Calculated properties

According to r²SCAN + T-matrix and Boltzmann transport, Hg substituting for Ga in hexagonal gallium nitride (charge -1, no free-carrier scattering, 1e20 defects/cm³, averaged over directions) (remark: this method missed its lab check on dopants that give free carriers; the defect's scattering is probably a little low) has a phonon thermal conductivity at 200 K of 121 W m⁻¹ K⁻¹, a phonon thermal conductivity at 400 K of 76.0 W m⁻¹ K⁻¹ and a phonon thermal conductivity at 600 K of 57.2 W m⁻¹ K⁻¹.
At the r²SCAN + T-matrix and Boltzmann transport level, S on Ge's site in diamond-cubic Ge (Fd-3m) (charge +1, 1 unpaired electron, no free-carrier scattering, 1e20 defects/cm³) (remark: this method missed its lab check on dopants that give free carriers; leaves out scattering by the defect's spin or reorientation; sensitive to a small gap between the defect's levels) shows a phonon thermal conductivity at 200 K of 42.0 W m⁻¹ K⁻¹, a phonon thermal conductivity at 400 K of 25.4 W m⁻¹ K⁻¹ and a phonon thermal conductivity at 600 K of 18.3 W m⁻¹ K⁻¹.
According to r²SCAN + T-matrix and Boltzmann transport, Si substituting for Zn in wurtzite zinc oxide (charge +2, no free-carrier scattering, 1e20 defects/cm³, averaged over directions) (remark: this method missed its lab check on dopants that give free carriers; the defect's scattering is probably a little low) has a phonon thermal conductivity at 200 K of 51.5 W m⁻¹ K⁻¹, a phonon thermal conductivity at 400 K of 25.4 W m⁻¹ K⁻¹ and a phonon thermal conductivity at 600 K of 16.5 W m⁻¹ K⁻¹.
At the r²SCAN + T-matrix and Boltzmann transport level, a Ta substitutional in silicon-I (charge -1, 2 unpaired electrons, no free-carrier scattering, 1e20 defects/cm³) (remark: this method missed its lab check on dopants that give free carriers; leaves out scattering by the defect's spin or reorientation) shows a phonon thermal conductivity at 200 K of 69.6 W m⁻¹ K⁻¹, a phonon thermal conductivity at 400 K of 44.3 W m⁻¹ K⁻¹ and a phonon thermal conductivity at 600 K of 33.4 W m⁻¹ K⁻¹.
At the PBEsol (partly with r²SCAN force constants) + T-matrix and Boltzmann transport level, a Pd substitutional in carbon (Fd-3m) (charge +2, no free-carrier scattering, 1e20 defects/cm³) (remark: the same calculation in r2SCAN missed its lab check on dopants that give free carriers; from a small supercell, whose images affect the defect strongly) shows a phonon thermal conductivity at 200 K of 716 W m⁻¹ K⁻¹, a phonon thermal conductivity at 400 K of 491 W m⁻¹ K⁻¹ and a phonon thermal conductivity at 600 K of 426 W m⁻¹ K⁻¹.
According to r²SCAN + T-matrix and Boltzmann transport, Mo on B's site in zinc-blende BP (F-43m) (charge -1, no free-carrier scattering, 1e20 defects/cm³) (remark: this method missed its lab check on dopants that give free carriers) has a phonon thermal conductivity at 200 K of 202 W m⁻¹ K⁻¹, a phonon thermal conductivity at 400 K of 107 W m⁻¹ K⁻¹ and a phonon thermal conductivity at 600 K of 78.4 W m⁻¹ K⁻¹.
According to PBEsol (partly with r²SCAN force constants) + T-matrix and Boltzmann transport, C substituting for Al in zinc-blende aluminum arsenide (F-43m) (charge +1, no free-carrier scattering, 1e20 defects/cm³) (remark: the same calculation in r2SCAN missed its lab check on dopants that give free carriers; the defect's scattering is probably a little low) has a phonon thermal conductivity at 200 K of 57.9 W m⁻¹ K⁻¹, a phonon thermal conductivity at 400 K of 30.1 W m⁻¹ K⁻¹ and a phonon thermal conductivity at 600 K of 20.4 W m⁻¹ K⁻¹.
According to PBEsol (partly with r²SCAN force constants) + T-matrix and Boltzmann transport, Ga on B's site in BN (F-43m) (neutral, 1e20 defects/cm³) (remark: the same calculation in r2SCAN missed its lab check) has a phonon thermal conductivity at 200 K of 528 W m⁻¹ K⁻¹, a phonon thermal conductivity at 400 K of 320 W m⁻¹ K⁻¹ and a phonon thermal conductivity at 600 K of 270 W m⁻¹ K⁻¹.
According to PBEsol (partly with r²SCAN force constants) + T-matrix and Boltzmann transport, Ag substituting for C in 3C-silicon carbide (charge +3, no free-carrier scattering, 1e20 defects/cm³) (remark: the same calculation in r2SCAN missed its lab check on dopants that give free carriers; the defect's scattering is probably a little low; from a small supercell, whose images affect the defect strongly) has a phonon thermal conductivity at 200 K of 211 W m⁻¹ K⁻¹, a phonon thermal conductivity at 400 K of 144 W m⁻¹ K⁻¹ and a phonon thermal conductivity at 600 K of 108 W m⁻¹ K⁻¹.
According to PBEsol (partly with r²SCAN force constants) + T-matrix and Boltzmann transport, a H interstitial defect in α-gallium oxide (charge +1, no free-carrier scattering, 1e20 defects/cm³, averaged over directions) (remark: the same calculation in r2SCAN missed its lab check on dopants that give free carriers; the defect's scattering is probably a little low) has a phonon thermal conductivity at 200 K of 23.7 W m⁻¹ K⁻¹, a phonon thermal conductivity at 400 K of 10.4 W m⁻¹ K⁻¹ and a phonon thermal conductivity at 600 K of 6.88 W m⁻¹ K⁻¹.
According to PBEsol (partly with r²SCAN force constants) + T-matrix and Boltzmann transport, vanadium substituting for Ge in zinc-blende GeSi (F-43m) (ordered model, charge -1, 2 unpaired electrons, no free-carrier scattering, 1e20 defects/cm³) (remark: the same calculation in r2SCAN missed its lab check on dopants that give free carriers; leaves out scattering by the defect's spin or reorientation; from a small supercell, whose images affect the defect strongly; the real, disordered material conducts heat much less well) has a phonon thermal conductivity at 200 K of 63.2 W m⁻¹ K⁻¹, a phonon thermal conductivity at 400 K of 36.5 W m⁻¹ K⁻¹ and a phonon thermal conductivity at 600 K of 26.8 W m⁻¹ K⁻¹.
According to HSE06 (partly with r²SCAN force constants) + T-matrix and Boltzmann transport, Sb substituting for Si in beta-silicon nitride (P6_3/m) (charge +1, no free-carrier scattering, 1e20 defects/cm³, averaged over directions) (remark: the same calculation in r2SCAN missed its lab check on dopants that give free carriers; the defect's scattering is probably a little low; may not be converged in the phonon mesh; this method makes the pure crystal's conductivity far too high) has a phonon thermal conductivity at 200 K of 96.5 W m⁻¹ K⁻¹, a phonon thermal conductivity at 400 K of 58.9 W m⁻¹ K⁻¹ and a phonon thermal conductivity at 600 K of 43.5 W m⁻¹ K⁻¹.
According to r²SCAN + T-matrix and Boltzmann transport, interstitial C in wurtzite AlN (P63mc) (charge +2, no free-carrier scattering, 1e20 defects/cm³, averaged over directions) (remark: this method missed its lab check on dopants that give free carriers; the defect's scattering is probably a little low) has a phonon thermal conductivity at 200 K of 155 W m⁻¹ K⁻¹, a phonon thermal conductivity at 400 K of 91.3 W m⁻¹ K⁻¹ and a phonon thermal conductivity at 600 K of 67.9 W m⁻¹ K⁻¹.
According to r²SCAN + T-matrix and Boltzmann transport, a F interstitial defect in cubic gallium phosphide (charge -1, no free-carrier scattering, 1e20 defects/cm³) (remark: this method missed its lab check on dopants that give free carriers; the defect's scattering is probably a little low) has a phonon thermal conductivity at 200 K of 69.1 W m⁻¹ K⁻¹, a phonon thermal conductivity at 400 K of 36.6 W m⁻¹ K⁻¹ and a phonon thermal conductivity at 600 K of 25.5 W m⁻¹ K⁻¹.
At the HSE06 (partly with r²SCAN force constants) + T-matrix and Boltzmann transport level, a Ni interstitial defect in c-boron arsenide (neutral, 1e20 defects/cm³) (remark: the same calculation in r2SCAN missed its lab check) shows a phonon thermal conductivity at 200 K of 273 W m⁻¹ K⁻¹, a phonon thermal conductivity at 400 K of 210 W m⁻¹ K⁻¹ and a phonon thermal conductivity at 600 K of 170 W m⁻¹ K⁻¹.
According to PBEsol (partly with r²SCAN force constants) + T-matrix and Boltzmann transport, La substituting for Ga in indium gallium zinc oxide (R3m) (ordered model, neutral, 1e20 defects/cm³, averaged over directions) (remark: the same calculation in r2SCAN missed its lab check; the real, disordered material conducts heat much less well) has a phonon thermal conductivity at 200 K of 27.7 W m⁻¹ K⁻¹, a phonon thermal conductivity at 400 K of 12.9 W m⁻¹ K⁻¹ and a phonon thermal conductivity at 600 K of 8.51 W m⁻¹ K⁻¹.
According to HSE06 (partly with r²SCAN force constants) + T-matrix and Boltzmann transport, Ru substituting for Ga in zinc-blende gallium arsenide (charge +1, no free-carrier scattering, 1e20 defects/cm³) (remark: the same calculation in r2SCAN missed its lab check on dopants that give free carriers; the defect's scattering is probably a little low; from a small supercell, whose images affect the defect strongly) has a phonon thermal conductivity at 200 K of 57.6 W m⁻¹ K⁻¹, a phonon thermal conductivity at 400 K of 28.5 W m⁻¹ K⁻¹ and a phonon thermal conductivity at 600 K of 18.7 W m⁻¹ K⁻¹.
At the HSE06 (partly with r²SCAN force constants) + T-matrix and Boltzmann transport level, Pt substituting for Mg in B1 magnesium oxide (charge +2, no free-carrier scattering, 1e20 defects/cm³) (remark: the same calculation in r2SCAN missed its lab check on dopants that give free carriers; the defect's scattering is probably a little low) shows a phonon thermal conductivity at 200 K of 47.8 W m⁻¹ K⁻¹, a phonon thermal conductivity at 400 K of 28.6 W m⁻¹ K⁻¹ and a phonon thermal conductivity at 600 K of 19.6 W m⁻¹ K⁻¹.
At the HSE06 (partly with r²SCAN force constants) + T-matrix and Boltzmann transport level, B substituting for Sb in zinc-blende gallium antimonide (charge -2, no free-carrier scattering, 1e20 defects/cm³) (remark: the same calculation in r2SCAN missed its lab check on dopants that give free carriers; the defect's scattering is probably a little low) shows a phonon thermal conductivity at 200 K of 35.5 W m⁻¹ K⁻¹, a phonon thermal conductivity at 400 K of 20.1 W m⁻¹ K⁻¹ and a phonon thermal conductivity at 600 K of 13.8 W m⁻¹ K⁻¹.
At the r²SCAN + T-matrix and Boltzmann transport level, Cu substituting for In in c-indium oxide (S6-symmetric In site, neutral, 2 unpaired electrons, 1e20 defects/cm³) (remark: this method missed its lab check; leaves out scattering by the defect's spin or reorientation) shows a phonon thermal conductivity at 200 K of 21.7 W m⁻¹ K⁻¹, a phonon thermal conductivity at 400 K of 9.36 W m⁻¹ K⁻¹ and a phonon thermal conductivity at 600 K of 6.22 W m⁻¹ K⁻¹.
At the HSE06 (partly with r²SCAN force constants) + T-matrix and Boltzmann transport level, Zn substituting for Cd in zinc-blende cadmium telluride (neutral, 1e20 defects/cm³) (remark: the same calculation in r2SCAN missed its lab check; a lower structure may have been missed; this charge state may not be the stable one) shows a phonon thermal conductivity at 200 K of 9.60 W m⁻¹ K⁻¹, a phonon thermal conductivity at 400 K of 4.37 W m⁻¹ K⁻¹ and a phonon thermal conductivity at 600 K of 2.66 W m⁻¹ K⁻¹.
According to HSE06 (partly with r²SCAN force constants) + T-matrix and Boltzmann transport, Sb substituting for Sn in rutile tin dioxide (charge +1, no free-carrier scattering, 1e20 defects/cm³, averaged over directions) (remark: the same calculation in r2SCAN missed its lab check on dopants that give free carriers; the defect's scattering is probably a little low) has a phonon thermal conductivity at 200 K of 76.1 W m⁻¹ K⁻¹, a phonon thermal conductivity at 400 K of 32.5 W m⁻¹ K⁻¹ and a phonon thermal conductivity at 600 K of 20.6 W m⁻¹ K⁻¹.
At the HSE06 (partly with r²SCAN force constants) + T-matrix and Boltzmann transport level, Ni on Al's site in alpha-Al2O3 (R-3c) (charge +1, no free-carrier scattering, 1e20 defects/cm³, averaged over directions) (remark: the same calculation in r2SCAN missed its lab check on dopants that give free carriers; the defect's scattering is probably a little low) shows a phonon thermal conductivity at 200 K of 62.1 W m⁻¹ K⁻¹, a phonon thermal conductivity at 400 K of 24.1 W m⁻¹ K⁻¹ and a phonon thermal conductivity at 600 K of 15.6 W m⁻¹ K⁻¹.
At the r²SCAN + T-matrix and Boltzmann transport level, O substituting for N in wurtzite indium nitride (charge +1, no free-carrier scattering, 1e20 defects/cm³, averaged over directions) (remark: this method missed its lab check on dopants that give free carriers; the defect's scattering is probably a little low) shows a phonon thermal conductivity at 200 K of 155 W m⁻¹ K⁻¹, a phonon thermal conductivity at 400 K of 70.4 W m⁻¹ K⁻¹ and a phonon thermal conductivity at 600 K of 44.0 W m⁻¹ K⁻¹.